CH3N(CH3)CH2CH2NCH2* on Al-terminated Ni2Al3(10-11)
functional: detailed balance with unit sticking on r2SCAN+rVV10//rev-vdW-DF2
remark: the same calculation in rev-vdW-DF2 missed its lab check on binding energies
log10 k_des (s⁻¹) at 200 °C: -14.7
log10 k_des (s⁻¹) at 300 °C: -8.6
log10 k_des (s⁻¹) at 400 °C: -4.4

Al(N(CH3)2)2Cp/NiAl(100) (Al-terminated)
functional: detailed balance with unit sticking on optB88-vdW//rev-vdW-DF2
remark: the same calculation in rev-vdW-DF2 missed its lab check on binding energies; an adsorbate's ring lies on the surface, and has nearly left its metal
log10 k_des (s⁻¹) at 200 °C: -23.8
log10 k_des (s⁻¹) at 300 °C: -15.6
log10 k_des (s⁻¹) at 400 °C: -9.9